First-principles data

At the transition-state theory on ωB97M-V//r2SCAN+rVV10 level, (tert-butyl)(dimethylamino)dimethylsilane adsorbed on amorphous SiO₂ film surface with an areal OH density of 4.1/nm² (1.45 nm² cell, gas at 10 Pa) (remark: not checked against measurements; one patch of a glass that a learned potential made; the slab has a lower form) shows a log10 of the equilibrium fractional coverage by the intact molecule, ignoring reactions (250 °C) of -5.9.